RPBE run on SiO2 on Si(001), Si dangling bond (backed by three Si, a centre of the Pb family) near the interface, 0.9 Å into the Si from interface 1, total charge 0, reaction: Si-F + H2O → Si-OH + HF (remark: one path at one site in one model; the products have a lower arrangement; not checked against measurements) finished: final-state energy relative to the isolated neutral passivated site and gas-phase H₂O = 0.91 eV
HSE run on Si3≡Si• dangling bond near the HfO₂/Si(001) interface, 0.7 Å into the Si from interface 2, the lower (001) face of Si against HfO2, total charge 0, reaction: Si-Cl + H2O → Si-OH + HCl (remark: one path at one site in one model; an end point may not be fully relaxed; the path dips below its end; not checked against measurements) finished: final-state energy relative to the isolated neutral passivated site and gas-phase H₂O = 0.32 eV